Computed values

1. In4GaN5 (indium gallium nitride) (#82), (120) surface: r2SCAN meta-GGA valence band maximum below the vacuum level 5.40 eV
2. Cs4BaSr3As4O12 (#143): r2SCAN meta-GGA bulk elastic modulus 35 GPa